First-principles data

aqueous cleavage of the Si-O bond of Si(NH2)3-OSiH3 (a cluster model of silicon oxynitride) by HO2⁻ (keeping its O-O bond), 3 further explicit waters, etchant at 1 mol/L, associative path by ωB97M-V/SMD//B3LYP-D4 (remark: this method missed its lab check; the change with temperature is unreliable; probably overstates the barrier, as another protonated group would leave first) → Gibbs free energy barrier at 80 °C (largest rise from the reactants or any preceding minimum) 68.7 kJ/mol, log10 of the pseudo-first-order Eyring rate constant per bond in s⁻¹ at 80 °C and 1 mol/L etchant 2.7
aqueous cleavage of the Si-O bond of Si(OH)3-OPO(OH)2 (a cluster model of phosphosilicate glass) by F⁻ with NH4⁺, 3 further explicit waters, etchant at 1 mol/L, its parts already together, associative path by ωB97M-V/SMD//B3LYP-D4 (remark: this method missed its lab check; the change with temperature is unreliable) → Gibbs free energy barrier at 80 °C (largest rise from the reactants or any preceding minimum) 32.9 kJ/mol, log10 of the per-bond transition state theory rate in s⁻¹ at 80 °C with 1 M preformed etchant complex 8.0
cleavage of the Ge–O bond by H$_3$PO$_4$ in water for the GeH(SiH$_3$)$_2$-OH cluster model of SiGe, 3 further explicit waters, etchant at 1 mol/L, associative path by ωB97M-V/SMD//B3LYP-D4 (remark: this method missed its lab check; the change with temperature is unreliable) → Gibbs free energy barrier at 80 °C (largest rise from the reactants or any preceding minimum) 51.4 kJ/mol, log10 of the pseudo-first-order Eyring rate constant per bond in s⁻¹ at 80 °C and 1 mol/L etchant 5.3, Gibbs free energy barrier at 160 °C (largest rise from the reactants or any preceding minimum) 66.7 kJ/mol, log10 of the pseudo-first-order Eyring rate constant per bond in s⁻¹ at 160 °C and 1 mol/L etchant 4.9
aqueous cleavage of the Si-N bond of Si(OSi(OH)3)(OH)2-NHSiH3 (a cluster model of nitride with silica on it) by HF with H3PO4, 3 further explicit waters, etchant at 1 mol/L, its parts already together, associative path by ωB97M-V/SMD//B3LYP-D4 (remark: this method missed its lab check; the change with temperature is unreliable; ωB97M-V's Si-N barriers are far below those from measured etch rates) → Gibbs free energy barrier at 80 °C (largest rise from the reactants or any preceding minimum) 37.2 kJ/mol, log10 of the per-bond transition state theory rate in s⁻¹ at 80 °C with 1 M preformed etchant complex 7.4, Gibbs free energy barrier at 160 °C (largest rise from the reactants or any preceding minimum) 56.6 kJ/mol, log10 of the per-bond transition state theory rate in s⁻¹ at 160 °C with 1 M preformed etchant complex 6.1
aqueous cleavage of the Si-O bond of Si(OSi(OH)3)F2-OSi(OH)3 (a cluster model of SiO2) by acid hydrolysis with H3O⁺, 3 further explicit waters, etchant at 1 mol/L, associative path by ωB97M-V/SMD//B3LYP-D4 (remark: this method missed its lab check; the change with temperature is unreliable; probably too high, as the hydronium must stay beside the bond) → Gibbs free energy barrier at 80 °C (largest rise from the reactants or any preceding minimum) 89.1 kJ/mol, log10 of the pseudo-first-order Eyring rate constant per bond in s⁻¹ at 80 °C and 1 mol/L etchant -0.3, Gibbs free energy barrier at 160 °C (largest rise from the reactants or any preceding minimum) 105.3 kJ/mol, log10 of the pseudo-first-order Eyring rate constant per bond in s⁻¹ at 160 °C and 1 mol/L etchant 0.3
aqueous oxidation of the Ge-Ge bond of GeH2-Ge on an edge of a ten-atom cage cut from germanium and capped with H, as on a (100) face (a cluster model of germanium) by H2O2, 3 further explicit waters, etchant at 1 mol/L, one-step oxidation by ωB97M-V/SMD//B3LYP-D4 (remark: this method missed its lab check; the change with temperature is unreliable; B3LYP-D4 and ωB97M-V disagree, so the saddle may be misplaced; probably too high, as this functional overestimates saddles with a long O-O bond; ωB97M-V's barriers for Ge and SiGe are far above those from measured etch rates) → Gibbs free energy barrier at 80 °C (largest rise from the reactants or any preceding minimum) 183.0 kJ/mol, log10 of the pseudo-first-order Eyring rate constant per bond in s⁻¹ at 80 °C and 1 mol/L etchant -14.2
the aqueous cleavage of the Ge-Ge bond of GeH2(GeH3)-GeH3 (a cluster model of germanium) by water, no further explicit waters, etchant at 1 mol/L, direct path with no adduct by ωB97M-V/SMD//B3LYP-D4 (remark: this method missed its lab check; the change with temperature is unreliable; ωB97M-V's barriers for Ge and SiGe are far above those from measured etch rates) → Gibbs free energy barrier at 80 °C (largest rise from the reactants or any preceding minimum) 202.4 kJ/mol, log10 of the Eyring rate constant per bond (s⁻¹) in pure water at 80 °C -17.1, Gibbs free energy barrier at 160 °C (largest rise from the reactants or any preceding minimum) 208.9 kJ/mol, log10 of the Eyring rate constant per bond (s⁻¹) in pure water at 160 °C -12.2
breaking of the Sn–O bond in the SnO$_2$ model compound Sn(OH)$_3$-OSn(OH)$_3$ by the HO$_2$⁻ ion (its O–O bond remaining unbroken) under aqueous conditions, 3 further explicit waters, etchant at 1 mol/L, a path on which the metal first binds the new group by ωB97M-V/SMD//B3LYP-D4 (remark: this method missed its lab check; the change with temperature is unreliable; rough, as its top isn't a saddle; the metal has fewer neighbors than in many solids, so may react far more easily than its film; the metal may hold too few waters; ωB97M-V's barriers on metals are below measured ones; forms with a further bridge, which can be much lower, were left out) → Gibbs free energy barrier at 80 °C (largest rise from the reactants or any preceding minimum) 45.2 kJ/mol, log10 of the pseudo-first-order Eyring rate constant per bond in s⁻¹ at 80 °C and 1 mol/L etchant 6.2
reaction of the OH⁻ anion with Si(OSiH$_3$)(OH)$_2$–OSiH$_3$ (model compound for SiO$_2$) that cleaves the Si–O linkage in water, 6 further explicit waters, etchant at 1 mol/L, associative path by ωB97M-V/SMD//B3LYP-D4 (remark: this method missed its lab check; the change with temperature is unreliable) → Gibbs free energy barrier at 80 °C (largest rise from the reactants or any preceding minimum) 67.7 kJ/mol, log10 of the pseudo-first-order Eyring rate constant per bond in s⁻¹ at 80 °C and 1 mol/L etchant 2.9
the aqueous cleavage of the Sn-N bond of SnF3-NHSn(OH)3 (a cluster model of the oxidised surface of a nitride of Sn) by H3PO4, 3 further explicit waters, etchant at 1 mol/L, a path on which the metal first binds the new group by ωB97M-V/SMD//B3LYP-D4 (remark: this method missed its lab check; the change with temperature is unreliable; the metal has fewer neighbors than in many solids, so may react far more easily than its film; the metal may hold too few waters; ωB97M-V's barriers on metals are below measured ones; forms with a further bridge, which can be much lower, were left out) → Gibbs free energy barrier at 80 °C (largest rise from the reactants or any preceding minimum) 88.4 kJ/mol, log10 of the pseudo-first-order Eyring rate constant per bond in s⁻¹ at 80 °C and 1 mol/L etchant -0.2, Gibbs free energy barrier at 160 °C (largest rise from the reactants or any preceding minimum) 89.8 kJ/mol, log10 of the pseudo-first-order Eyring rate constant per bond in s⁻¹ at 160 °C and 1 mol/L etchant 2.1
the aqueous cleavage of the Hf-O bond of Hf(OH)3-OHf(OH)3 (a cluster model of HfO2) by NH2OH (by its O), 3 further explicit waters, etchant at 1 mol/L, a path on which the metal first binds the new group by ωB97M-V/SMD//B3LYP-D4 (remark: this method missed its lab check; the change with temperature is unreliable; the metal has fewer neighbors than in many solids, so may react far more easily than its film; the metal may hold too few waters; ωB97M-V's barriers on metals are below measured ones; forms with a further bridge, which can be much lower, were left out) → Gibbs free energy barrier at 80 °C (largest rise from the reactants or any preceding minimum) 56.6 kJ/mol, log10 of the pseudo-first-order Eyring rate constant per bond in s⁻¹ at 80 °C and 1 mol/L etchant 4.5
the aqueous oxidation of the Si-H bond of Si(OSiH3)2(SiH3)-H (a cluster model of silicon's native oxide) by ClO⁻, 3 further explicit waters, etchant at 1 mol/L, multistep oxidation by ωB97M-V/SMD//B3LYP-D4 (remark: this method missed its lab check; the change with temperature is unreliable; only the oxidant's O transfer was searched, and its Cl transfer may be much faster) → Gibbs free energy barrier at 80 °C (largest rise from the reactants or any preceding minimum) 79.1 kJ/mol, log10 of the pseudo-first-order Eyring rate constant per bond in s⁻¹ at 80 °C and 1 mol/L etchant 1.2
the aqueous cleavage of the Ti-O bond of Ti(OH)3-OTi(OH)3 (a cluster model of TiO2) by HF, 6 further explicit waters, etchant at 1 mol/L, a path on which the metal first binds the new group by ωB97M-V/SMD//B3LYP-D4 (remark: this method missed its lab check; the change with temperature is unreliable; the metal has fewer neighbors than in many solids, so may react far more easily than its film; the metal may hold too few waters; ωB97M-V's barriers on metals are below measured ones; forms with a further bridge, which can be much lower, were left out) → Gibbs free energy barrier at 80 °C (largest rise from the reactants or any preceding minimum) 39.6 kJ/mol, log10 of the pseudo-first-order Eyring rate constant per bond in s⁻¹ at 80 °C and 1 mol/L etchant 7.0
hydrolytic cleavage of the silicon–oxygen bond of the SiO$_2$ model compound Si(OH)$_3$-OSiH$_3$ by H$_3$O⁺ in aqueous acid, 4 further explicit waters, etchant at 1 mol/L, associative path by ωB97M-V/SMD//B3LYP-D4 (remark: this method missed its lab check; the change with temperature is unreliable; probably too high, as the hydronium must stay beside the bond) → Gibbs free energy barrier at 80 °C (largest rise from the reactants or any preceding minimum) 95.2 kJ/mol, log10 of the pseudo-first-order Eyring rate constant per bond in s⁻¹ at 80 °C and 1 mol/L etchant -1.2, Gibbs free energy barrier at 160 °C (largest rise from the reactants or any preceding minimum) 112.6 kJ/mol, log10 of the pseudo-first-order Eyring rate constant per bond in s⁻¹ at 160 °C and 1 mol/L etchant -0.6
reaction of the OH⁻ anion with In(OH)$_2$(H$_2$O)–PH$_2$ (model compound for InP) that cleaves the In–P linkage in water, 1 further explicit water, etchant at 1 mol/L, hydrolysis by ωB97M-V/SMD//B3LYP-D4 (remark: this method missed its lab check; the change with temperature is unreliable; the metal has fewer neighbors than in many solids, so may react far more easily than its film; the metal may hold too few waters; with so few waters the barrier may be far off; ωB97M-V's barriers on metals are below measured ones) → Gibbs free energy barrier at 80 °C (largest rise from the reactants or any preceding minimum) 103.2 kJ/mol, log10 of the pseudo-first-order Eyring rate constant per bond in s⁻¹ at 80 °C and 1 mol/L etchant -2.4
reaction of HCl with the hafnium silicate model compound Hf(OSiH$_3$)$_2$(OH)-OSiH$_3$ to break the Hf–O bond under aqueous conditions, 3 further explicit waters, etchant at 1 mol/L, its parts already together, a path on which the metal first binds the new group by ωB97M-V/SMD//B3LYP-D4 (remark: this method missed its lab check; the change with temperature is unreliable; the metal has fewer neighbors than in many solids, so may react far more easily than its film; the metal may hold too few waters; ωB97M-V's barriers on metals are below measured ones; forms with a further bridge, which can be much lower, were left out) → Gibbs free energy barrier at 80 °C (largest rise from the reactants or any preceding minimum) 63.8 kJ/mol, log10 of the per-bond transition state theory rate in s⁻¹ at 80 °C with 1 M preformed etchant complex 3.4
aqueous cleavage of the Si-O bond of Si(OH)-O at a corner of the cube Si8O12, whose other corners bear H (a cluster model of SiO2) by acid hydrolysis with H3O⁺, 3 further explicit waters, etchant at 1 mol/L, associative path by ωB97M-V/SMD//B3LYP-D4 (remark: this method missed its lab check; the change with temperature is unreliable; probably too high, as the hydronium must stay beside the bond) → Gibbs free energy barrier at 80 °C (largest rise from the reactants or any preceding minimum) 108.5 kJ/mol, log10 of the pseudo-first-order Eyring rate constant per bond in s⁻¹ at 80 °C and 1 mol/L etchant -3.2, Gibbs free energy barrier at 160 °C (largest rise from the reactants or any preceding minimum) 123.3 kJ/mol, log10 of the pseudo-first-order Eyring rate constant per bond in s⁻¹ at 160 °C and 1 mol/L etchant -1.9
Si–O bond cleavage by aqueous H$_2$F$_3$⁻ at Si(OH)$_2$-O in the Si(OH)$_2$O(SiH$_2$O) ring (a cluster model of strained SiO$_2$), 3 further explicit waters, etchant at 1 mol/L, associative path by ωB97M-V/SMD//B3LYP-D4 (remark: this method missed its lab check; the change with temperature is unreliable) → Gibbs free energy barrier at 80 °C (largest rise from the reactants or any preceding minimum) 34.6 kJ/mol, log10 of the pseudo-first-order Eyring rate constant per bond in s⁻¹ at 80 °C and 1 mol/L etchant 7.8
aqueous Sn–N bond cleavage by H$_2$O$_2$ (O–O bond intact) in the SnF$_3$-NHSn(OH)$_3$ cluster model of an oxidized tin nitride surface, 3 further explicit waters, etchant at 1 mol/L, a path on which the metal first binds the new group by ωB97M-V/SMD//B3LYP-D4 (remark: this method missed its lab check; the change with temperature is unreliable; the metal has fewer neighbors than in many solids, so may react far more easily than its film; the metal may hold too few waters; ωB97M-V's barriers on metals are below measured ones; forms with a further bridge, which can be much lower, were left out) → Gibbs free energy barrier at 80 °C (largest rise from the reactants or any preceding minimum) 82.2 kJ/mol, log10 of the pseudo-first-order Eyring rate constant per bond in s⁻¹ at 80 °C and 1 mol/L etchant 0.7
hydrolytic cleavage of the zirconium–oxygen bond of the ZrO$_2$ model compound Zr(OH)F$_2$-OZr(OH)$_3$ by H$_3$O⁺ in aqueous acid, 3 further explicit waters, etchant at 1 mol/L, hydrolysis by ωB97M-V/SMD//B3LYP-D4 (remark: this method missed its lab check; the change with temperature is unreliable; the metal has fewer neighbors than in many solids, so may react far more easily than its film; the metal may hold too few waters; ωB97M-V's barriers on metals are below measured ones; forms with a further bridge, which can be much lower, were left out) → Gibbs free energy barrier at 80 °C (largest rise from the reactants or any preceding minimum) 57.8 kJ/mol, log10 of the pseudo-first-order Eyring rate constant per bond in s⁻¹ at 80 °C and 1 mol/L etchant 4.3, Gibbs free energy barrier at 160 °C (largest rise from the reactants or any preceding minimum) 59.0 kJ/mol, log10 of the pseudo-first-order Eyring rate constant per bond in s⁻¹ at 160 °C and 1 mol/L etchant 5.8
aqueous oxidation of the Si-Si bond of SiH2(NH2)-SiH3 (a cluster model of silicon-rich nitride) by H2O2, 3 further explicit waters, etchant at 1 mol/L, multistep oxidation by ωB97M-V/SMD//B3LYP-D4 (remark: this method missed its lab check; the change with temperature is unreliable; probably overstates the barrier, as another protonated group would leave first; probably too high, as this functional overestimates saddles with a long O-O bond) → Gibbs free energy barrier at 80 °C (largest rise from the reactants or any preceding minimum) 71.6 kJ/mol, log10 of the pseudo-first-order Eyring rate constant per bond in s⁻¹ at 80 °C and 1 mol/L etchant 2.3
cleavage of the silicon–bromine bond by aqueous F⁻ on a halogen-etched silicon surface modeled as a Si(SiH$_3$)$_3$–Br cluster, 4 further explicit waters, etchant at 1 mol/L, associative path by ωB97M-V/SMD//B3LYP-D4 (remark: this method missed its lab check; the change with temperature is unreliable; rough, as its top isn't a saddle) → Gibbs free energy barrier at 80 °C (largest rise from the reactants or any preceding minimum) 31.5 kJ/mol, log10 of the pseudo-first-order Eyring rate constant per bond in s⁻¹ at 80 °C and 1 mol/L etchant 8.2
Si–Ge bond oxidation by aqueous H$_2$O$_2$/HCl in the Si(GeH$_3$)$_2$(OH)-GeH$_3$ cluster model of SiGe, 3 further explicit waters, etchant at 1 mol/L, its parts already together, multistep oxidation by ωB97M-V/SMD//B3LYP-D4 (remark: this method missed its lab check; the change with temperature is unreliable; a structure keeps a stray imaginary mode; ωB97M-V's barriers for Ge and SiGe are far above those from measured etch rates) → Gibbs free energy barrier at 80 °C (largest rise from the reactants or any preceding minimum) 112.4 kJ/mol, log10 of the per-bond transition state theory rate in s⁻¹ at 80 °C with 1 M preformed etchant complex -3.8
OH⁻-induced rupture of the Si-O linkage in the SiH$_2$(GeH$_3$)-OH cluster (a model of SiGe) in aqueous solution, 3 further explicit waters, etchant at 1 mol/L, associative path by ωB97M-V/SMD//B3LYP-D4 (remark: this method missed its lab check; the change with temperature is unreliable) → Gibbs free energy barrier at 80 °C (largest rise from the reactants or any preceding minimum) 57.8 kJ/mol, log10 of the pseudo-first-order Eyring rate constant per bond in s⁻¹ at 80 °C and 1 mol/L etchant 4.3
Si(OH)$_3$-OH + OH⁻ in water (Si-O bond cleavage), 2 further explicit waters, etchant at 1 mol/L, associative path by ωB97M-V/SMD//B3LYP-D4 (remark: this method missed its lab check; the change with temperature is unreliable) → Gibbs free energy barrier at 80 °C (largest rise from the reactants or any preceding minimum) 46.5 kJ/mol, log10 of the pseudo-first-order Eyring rate constant per bond in s⁻¹ at 80 °C and 1 mol/L etchant 6.0
reaction of F⁻ in water that breaks the Si-O bond of Si(C$_2$H$_5$)(CH$_3$)$_2$-OSiH$_3$ (cluster model of a silylated oxide or low-k film), 3 further explicit waters, etchant at 1 mol/L, associative path by ωB97M-V/SMD//B3LYP-D4 (remark: this method missed its lab check; the change with temperature is unreliable) → Gibbs free energy barrier at 80 °C (largest rise from the reactants or any preceding minimum) 100.2 kJ/mol, log10 of the pseudo-first-order Eyring rate constant per bond in s⁻¹ at 80 °C and 1 mol/L etchant -2.0
scission of the Si-O bond of SiF-O by HF in aqueous solution, at a corner of the Si$_6$O$_9$ prism cluster (a model of SiO$_2$), on the edge joining its two triangular faces, with H on all other corners, 3 further explicit waters, etchant at 1 mol/L, associative path by ωB97M-V/SMD//B3LYP-D4 (remark: this method missed its lab check; the change with temperature is unreliable) → Gibbs free energy barrier at 80 °C (largest rise from the reactants or any preceding minimum) 59.9 kJ/mol, log10 of the pseudo-first-order Eyring rate constant per bond in s⁻¹ at 80 °C and 1 mol/L etchant 4.0
aqueous cleavage of the Ge-Ge bond of GeH3-GeH3 (a cluster model of germanium) by water (helped by H3PO4), 3 further explicit waters, etchant at 1 mol/L, direct path with no adduct by ωB97M-V/SMD//B3LYP-D4 (remark: this method missed its lab check; the change with temperature is unreliable; ωB97M-V's barriers for Ge and SiGe are far above those from measured etch rates) → Gibbs free energy barrier at 80 °C (largest rise from the reactants or any preceding minimum) 187.0 kJ/mol, log10 of the pseudo-first-order Eyring rate constant per bond in s⁻¹ at 80 °C and 1 mol/L etchant -14.8, Gibbs free energy barrier at 160 °C (largest rise from the reactants or any preceding minimum) 201.6 kJ/mol, log10 of the pseudo-first-order Eyring rate constant per bond in s⁻¹ at 160 °C and 1 mol/L etchant -11.4
Si–N scission by OH⁻(aq) at SiF$_2$-NH in cyclo-SiF$_2$NH(SiH$_2$NH)$_3$ (Si3N4 cluster model), 3 further explicit waters, etchant at 1 mol/L, associative path by ωB97M-V/SMD//B3LYP-D4 (remark: this method missed its lab check; the change with temperature is unreliable; ωB97M-V's Si-N barriers are far below those from measured etch rates) → Gibbs free energy barrier at 80 °C (largest rise from the reactants or any preceding minimum) 59.6 kJ/mol, log10 of the pseudo-first-order Eyring rate constant per bond in s⁻¹ at 80 °C and 1 mol/L etchant 4.1
the aqueous cleavage of the Si-O bond of Si(OH)2F-OSi(OH)3 (a cluster model of SiO2) by water, 6 further explicit waters, in pure water, associative path by ωB97M-V/SMD//B3LYP-D4 (remark: this method missed its lab check; the change with temperature is unreliable) → Gibbs free energy barrier at 80 °C (largest rise from the reactants or any preceding minimum) 54.5 kJ/mol, log10 of the Eyring rate constant per bond (s⁻¹) in pure water at 80 °C 4.8, Gibbs free energy barrier at 160 °C (largest rise from the reactants or any preceding minimum) 73.6 kJ/mol, log10 of the Eyring rate constant per bond (s⁻¹) in pure water at 160 °C 4.1
splitting of Si(OSiH$_3$)(CH$_3$)$_2$–OSiH$_3$ (a cluster mimicking low-k organosilica) at the Si–O bond by H$_3$PO$_4$ and H$_3$O⁺ acting together in water, 3 further explicit waters, etchant at 1 mol/L, its parts already together, associative path by ωB97M-V/SMD//B3LYP-D4 (remark: this method missed its lab check; the change with temperature is unreliable) → Gibbs free energy barrier at 80 °C (largest rise from the reactants or any preceding minimum) 91.9 kJ/mol, log10 of the per-bond transition state theory rate in s⁻¹ at 80 °C with 1 M preformed etchant complex -0.7, Gibbs free energy barrier at 160 °C (largest rise from the reactants or any preceding minimum) 107.7 kJ/mol, log10 of the per-bond transition state theory rate in s⁻¹ at 160 °C with 1 M preformed etchant complex 0.0
the aqueous cleavage of the Si-O bond of Si(OH)3-OGa(OH)2(H2O) (a cluster model of a silicate of Ga) by water (helped by H3PO4), 3 further explicit waters, etchant at 1 mol/L, associative path by ωB97M-V/SMD//B3LYP-D4 (remark: this method missed its lab check; the change with temperature is unreliable; B3LYP-D4 and ωB97M-V disagree, so the saddle may be misplaced; the metal has fewer neighbors than in many solids, so may react far more easily than its film; the metal may hold too few waters; forms with a further bridge, which can be much lower, were left out) → Gibbs free energy barrier at 80 °C (largest rise from the reactants or any preceding minimum) 65.1 kJ/mol, log10 of the pseudo-first-order Eyring rate constant per bond in s⁻¹ at 80 °C and 1 mol/L etchant 3.2, log10 of the pseudo-first-order Eyring rate constant per bond in s⁻¹ at 160 °C and 1 mol/L etchant 3.2